Simulation summary

We ran DFT-HSE06 on the Sc-Zn compound ScZn$_{2}$ in Fd$\bar{3}$m, cubic and found that its near-Fermi-level density of states (DOS, window half-width ≈ 0.4 eV) is 0.586 states/eV per atom. We ran PBEsol+DMFT on CoPdAs in F-43m (on the lattice of RuPdAs) and found that its maximum long-time d-shell magnetic moment in the paramagnetic phase is 0.463 μB, its max. instantaneous d moment is 1.537 μB and its m*/m$_{band}$ is 1.676.